First-principles data

compound  symmetry  case  method  remark  result  measured
Al5Pr2Si  Amm2  -  r2SCAN meta-GGA  4f levels left out  theoretical energy band gap 0.0 eV  -
strontium peroxide (SrO2)  P6_3/mmc  -  r2SCAN meta-GGA  -  ΔEf -2.0 eV/atom  SrO2 (I4/mmm): formation enthalpy = -640 kJ/mol (298 K)
SnInNiLi  F-43m  -  r2SCAN meta-GGA  -  atomic volume 17 Å3/atom  -
U2PN5  Cmc2_1  -  r2SCAN meta-GGA  -  magnetic moment 0.2 μB/atom  -
PaOF3  Cmmm  -  HSE06 hybrid DFT  -  theoretical energy band gap 5.3 eV  -
tetragonal thallium indium diselenide  I4/mcm  -  HSEsol  -  ΔEf -0.6 eV/atom  -
Be3Co4Si  Im-3m  -  r2SCAN meta-GGA  -  ΔEf -0.4 eV/atom  -
AlMnLa2O6  I4/m  -  DFT (PBE)  -  atomic volume 12 Å3/atom  -
Ir2Ba3O9  R-3m  -  r2SCAN meta-GGA  -  atomic volume 14 Å3/atom  -
Pt2MgO4  I4_1  -  r2SCAN meta-GGA  -  ΔEf -1.2 eV/atom  -
ScLaGe3  P6_3/mmc  -  r2SCAN meta-GGA  -  magnetic moment 0.1 μB/atom  -
CsFe2F6  Fd-3m  -  r2SCAN meta-GGA  -  magnetic moment 0.0 μB/atom  -
ReCaO3  P2_1/m  -  r2SCAN meta-GGA  -  ΔEf -2.3 eV/atom  -
honeycomb-ordered Ni2Na3SbO6  -  -  r2SCAN+U  -  crystallographic density Dx 5.17 g/cm³; formation energy ΔEcp relative to the most competing phases -49 meV/atom  -
La13Mn2Cu2Ag2  Immm  -  r2SCAN meta-GGA  -  highest magnetic moment on any atom 3.67 Bohr magnetons; magnetization 0.00 T; magnitude of the spin polarization at the Fermi level 0.0 %; magnetic energy difference ΔE = E_other − EFM (lowest-energy other order) -122 meV per magnetic atom  -
HgBa  Pm-3m  -  r2SCAN meta-GGA  -  ΔEf -0.6 eV/atom  -
CoAgCl3  R-3c  compare: mixture  BEEF-vdW against the same mixture  -  formation energy from competing phases (BEEF-vdW) 47 meV/atom  -
Ca2Pt2Hg  C2/c  -  r2SCAN meta-GGA  -  elastic shear modulus 26 GPa; E 69 GPa  -
SmGaSb2  C2221  -  r2SCAN meta-GGA  -  crystallographic density Dx 7.33 g/cm³; DOS at EF 0.209 per eV per atom  density = 7.467 g/cm³ (orthorhombic, single crystal, calculated from lattice parameters, X-ray)
MoLi2N2  P-3m1  -  HSE06 hybrid DFT  -  crystallographic density Dx 5.26 g/cm³  -
HgLa3N  Pm-3m  -  DFT (PBE)  -  atomic volume 27 Å3/atom  -
Co2Cs2O5  R32  -  r2SCAN+U  -  crystallographic density Dx 3.85 g/cm³; formation energy ΔEcp relative to the most competing phases 82 meV/atom  -
Cu3CaAs2  R-3m  -  HSE06+D3  -  magnetic moment 0.0 μB/atom  -
Ni5CaGe3  Cmcm  -  r2SCAN meta-GGA  -  atomic volume 15 Å3/atom  -